Computed values

Within r2SCAN+rVV10, thiophene adsorbed on TiN(111), with a full layer of O in the places of the next N (adsorbed as the whole molecule, 1.08 per square nanometre) (remark: not checked against measurements; an idealized termination) is found to have an E$_{ads}$ (negative for stable adsorption) of -0.48 eV.
ZrCp(NMe2)3 adsorbed on amorphous HfO2 with 6.7 OH per nm² (adsorbed as the whole molecule, 0.84 per square nanometre) was studied in HSE06-D3//r2SCAN+rVV10 (remark: not checked against measurements; one small patch, and a learned potential made the glass; a bond of the surface opens), where its E$_{ads}$ (negative for stable adsorption) equals -1.65 eV.
Within optB88-vdW//rev-vdW-DF2, SiH2I2 adsorbed on Si-terminated Mo3Si(110) (remark: the same calculation in rev-vdW-DF2 missed its lab check; some starts fell apart, so it may be short-lived) is found to have an adsorption energy (negative values indicate binding) of -1.75 eV and a formation energy taking HI(g), SiH$_4$(g) and H$_2$(g) as reference states of -3.11 eV.
Within ωB97M-V//r2SCAN+rVV10, SrO-terminated tetragonal SrTiO$_3$(001), hydroxylated with 3.3 two-Sr-bridging OH and 3.3 lattice OH per nm², with H$_2$O adsorbed (adsorbed as the whole molecule, 0.83 per square nanometre) (remark: not checked against measurements; the real surface's reconstruction is left out; the surface is metastable, as it has a lower form) is found to have an E$_{ads}$ (negative for stable adsorption) of -0.90 eV.
C$_2$H$_2$ on the (111) surface of nickel was studied in optB88-vdW//rev-vdW-DF2 (remark: the same calculation in rev-vdW-DF2 missed its lab check), where its adsorption energy (negative values indicate binding) equals -2.65 eV and its E$_{form}$ using CH$_4$ gas and H$_2$ gas as references equals 1.78 eV.
trimethylsiloxy-functionalized α-cristobalite SiO$_2$(101) (2.4 OSiMe3 and 2.4 OH per nm²) with adsorbed CH$_3$ (adsorbed as the whole molecule, 0.61 per square nanometre) was studied in rev-vdW-DF2//r2SCAN+rVV10 (remark: not checked against measurements; distant slab atoms move, so it may depend on the cell's size; one of several forms of this termination; at best metastable, as a reacted form is lower in r2SCAN+rVV10), where its E$_{ads}$ (negative for stable adsorption) equals -0.23 eV.
H$_2$S(ads) on bare α-phase Al$_2$O$_3$(1-102) (adsorbed as the whole molecule, 0.82 per square nanometre) was studied in RPBE-D3//r2SCAN+rVV10 (remark: not checked against measurements; at best metastable, as a reacted form is lower in r2SCAN+rVV10), where its E$_{ads}$ (negative for stable adsorption) equals -0.75 eV.
Within HSE06-D3//r2SCAN+rVV10, benzotriazole adsorbed on diamond(100)-(2×1), with one H on each dimer atom (adsorbed as the whole molecule, 0.99 per square nanometre) (remark: not checked against measurements) is found to have an E$_{ads}$ (negative for stable adsorption) of -0.59 eV.
EtOH adsorbed on Ru(0001), with a quarter layer of O in hcp hollows (2×2) (coverage 0.99 per nm², intact) was studied in rev-vdW-DF2 (remark: not checked against measurements), where its E$_{ads}$ (negative for stable adsorption) equals -1.04 eV.
adsorbed SiCl$_4$ on fluorinated bixbyite-phase In$_2$O$_3$(111) with a bridging F density of 3.4 nm⁻² (adsorbed as the whole molecule, 0.56 per square nanometre) was studied in rev-vdW-DF2//r2SCAN+rVV10 (remark: not checked against measurements; at best metastable, as a reacted form is lower in r2SCAN+rVV10; a bond of the surface opens), where its E$_{ads}$ (negative for stable adsorption) equals -0.68 eV.
NbH3Cp2 adsorbed on Si-terminated NbSi2(10-12) was studied in rev-vdW-DF2 (remark: this method missed its lab check), where its adsorption energy (negative values indicate binding) equals -1.51 eV and its formation energy w.r.t. Nb(s) + CH$_4$(g) + H$_2$(g) equals 9.30 eV.
Within vdW-DF2, NMe3 adsorbed on bare cubic TaN(100), distorted (adsorbed as the whole molecule, 0.65 per square nanometre) (remark: the same calculation in r2SCAN+rVV10 missed its lab check; the thin slab distorts; the surface is metastable, as it has a lower form) is found to have an E$_{ads}$ (negative for stable adsorption) of -1.00 eV.
Within rev-vdW-DF2, cyclo[C(CHCH3)CHCHCHCH] adsorbed on Mo(110) (remark: this method missed its lab check) is found to have an adsorption energy (negative values indicate binding) of -3.71 eV and an E$_{form}$ using CH$_4$ gas and H$_2$ gas as references of 4.57 eV.
HBr* on the Si-terminated hexagonal MoSi$_2$(10-11) surface was studied in optB88-vdW//rev-vdW-DF2 (remark: the same calculation in rev-vdW-DF2 missed its lab check), where its adsorption energy (negative values indicate binding) equals -0.33 eV.
tBuNH2 adsorbed on Si(100)-(2×1), with one Cl on each dimer atom (adsorbed as the whole molecule, 0.85 per square nanometre) was studied in RPBE-D3//r2SCAN+rVV10 (remark: not checked against measurements; at best metastable, as a reacted form is lower in r2SCAN+rVV10), where its E$_{ads}$ (negative for stable adsorption) equals -0.27 eV.
CH$_4$ on the (111) surface of platinum was studied in rev-vdW-DF2 (remark: this method missed its lab check), where its adsorption energy (negative values indicate binding) equals -0.15 eV.
HNEt2 adsorbed on β-Si3N4(0001) with 6.0 NH2 and 6.0 NH per nm² (adsorbed as the whole molecule, 0.67 per square nanometre) was studied in r2SCAN+rVV10 (remark: not checked against measurements), where its E$_{ads}$ (negative for stable adsorption) equals -0.49 eV.
Within r2SCAN+rVV10, MeNH2 adsorbed on bare Rh(111) (adsorbed as the whole molecule, 1.01 per square nanometre) (remark: this method missed its lab check) is found to have an E$_{ads}$ (negative for stable adsorption) of -1.50 eV.
SnCl$_4$ on hydroxylated anatase TiO$_2$(001) with 4.7 terminal OH per nm² (adsorbed as the whole molecule, 0.78 per square nanometre) was studied in HSE06-D3//r2SCAN+rVV10 (remark: not checked against measurements; the real surface's reconstruction is left out), where its E$_{ads}$ (negative for stable adsorption) equals -0.96 eV.
MoCl5 adsorbed on hydroxylated wurtzite ZnO(10-10), with 3.0 terminal OH, 3.0 bridging OH and 3.0 H2O per nm² (coverage 0.75 per nm², intact) was studied in r2SCAN+rVV10 in VASP (remark: not checked against measurements; at best metastable, as a reacted form is lower in r2SCAN+rVV10; a bond of the surface opens), where its E$_{ads}$ (negative for stable adsorption) equals -2.91 eV.
Pt(CH$_2$CHCH$_2$)$_2$ on the silicon-terminated PtSi(011) surface, Miller index referred to axes b < a < c was studied in r2SCAN+rVV10//rev-vdW-DF2 (remark: the same calculation in rev-vdW-DF2 missed its lab check), where its adsorption energy (negative values indicate binding) equals -4.45 eV and its formation energy w.r.t. Pt(s) + CH$_4$(g) + H$_2$(g) equals 3.92 eV.
Within RPBE//rev-vdW-DF2, WF$_3$ on the (110) surface of tungsten (remark: the same calculation in rev-vdW-DF2 missed its lab check) is found to have an adsorption energy (negative values indicate binding) of -4.23 eV and a formation energy w.r.t. W(s) + HF(g) + H$_2$(g) of -2.41 eV.
Within RPBE-D3//r2SCAN+rVV10, NEt3 adsorbed on bare α-MoO3(010) (adsorbed as the whole molecule, 0.77 per square nanometre) (remark: the gap nearly closes, so it's sensitive to the cell and method) is found to have an E$_{ads}$ (negative for stable adsorption) of -0.70 eV.
SiBr2I2 adsorbed on Si-terminated C54-TiSi2(111) was studied in optB88-vdW//rev-vdW-DF2 (remark: the same calculation in rev-vdW-DF2 missed its lab check), where its adsorption energy (negative values indicate binding) equals -0.76 eV and its formation energy relative to HBr(g), SiH$_4$(g), HI(g) and H$_2$(g) equals -3.66 eV.